{"compound": "In2GaBAs4", "space_group": "Pmm2", "system": "neutral O interstitial, 32-atom cell, from the pure elements", "method": "DFT (PBEsol)", "formation energy [eV]": -2.5}
{"compound": "Zr2Co2Al", "space_group": "P4/mbm", "system": "neutral Co-on-Al antisite, 30-atom cell, from the pure elements", "method": "DFT (PBEsol)", "formation energy [eV]": 1.4}
{"compound": "Fr3Cu3As2", "space_group": "R-3m", "system": "Va_As (q = 0) defect, vs. pure elements, 32 atoms/cell", "method": "r2SCAN+rVV10", "remark": "doubtful: it includes the strain energy of another functional's geometry", "formation energy [eV]": 3.1}
{"compound": "Th3P4-type Th3Sb4", "system": "Va_Th (q = 0) defect, Sb-rich environment, 28 atoms per supercell", "method": "OFR2", "remark": "doubtful", "formation energy [eV]": 1.9}
{"compound": "Mg4CdZnO6", "space_group": "C2/m", "system": "neutral Zn-on-Mg antisite (site 1 of 2), 24-atom cell, from the pure elements", "method": "DFT (PBEsol)", "formation energy [eV]": 2.8}
{"compound": "HgZnSe2", "space_group": "P-4m2", "system": "Va_Se (q = 0) defect, vs. pure elements, 32 atoms/cell", "method": "DFT-LDA", "remark": "doubtful: it includes the strain energy of another functional's geometry", "formation energy [eV]": 2.4}
{"compound": "CaMg5Sc4", "space_group": "P4/mmm", "system": "neutral Sc vacancy (next to 8 Mg and 6 Sc), 40-atom cell, from the pure elements", "method": "DFT-LDA", "remark": "doubtful: it includes the strain energy of another functional's geometry", "formation energy [eV]": 1.5}
{"compound": "La2Au3ZnGa4", "space_group": "P-4m2", "system": "neutral Ga vacancy (site 3 of 3), 30-atom cell, from the pure elements", "method": "hybrid DFT (HSE06)", "remark": "doubtful: it includes the strain energy of another functional's geometry", "formation energy [eV]": 1.8}
{"compound": "Ca4Zn3In", "space_group": "I4/mmm", "system": "neutral Ca-on-In antisite, 32-atom cell, from the pure elements", "method": "MACE-MPA-0 (machine-learned potential)", "formation energy [eV]": 1.6}
{"compound": "In6GaSb7", "space_group": "P1", "system": "Sb_In (q = 0) defect (site 5 of 6), vs. pure elements, 28 atoms/cell", "method": "TM", "remark": "doubtful: it includes the strain energy of another functional's geometry", "formation energy [eV]": 1.4}
{"compound": "Sc4CoPd2Zn", "space_group": "R-3m", "system": "O_i (q = 0) defect, vs. pure elements, 32 atoms/cell", "method": "DFT (PBEsol)", "formation energy [eV]": -3.6}
{"compound": "HfZrN2O", "space_group": "I4mm", "system": "Va_N (q = 0) defect, vs. pure elements, 25 atoms/cell", "method": "DFT (PBEsol)", "formation energy [eV]": 4.0}